{"formula": "B4HfTa", "sg": "P6/mmm, hexagonal", "xc": "PBEsol", "average DOS within approximately ±0.2 eV of the Fermi level [states/eV per atom]": 0.208}
{"formula": "Ru5ScZr4", "sg": "P4/mmm, tetragonal", "case": "(110) facet, 4.6 Å film", "xc": "PBEsol", "remark": "doubtful", "average DOS within approximately ±0.2 eV of the Fermi level [states/eV per atom]": 0.803}
{"formula": "HfZrAsP", "sg": "P-3m1", "case": "(11-20) surface, 3.7 Å film", "xc": "rev-vdW-DF2", "average DOS within approximately ±0.2 eV of the Fermi level [states/eV per atom]": 0.490}
{"formula": "Ti2TaW2Mo4", "sg": "C2/m", "case": "(001) surface, 20.1 Å film", "xc": "r2SCAN", "average DOS within approximately ±0.2 eV of the Fermi level [states/eV per atom]": 0.791}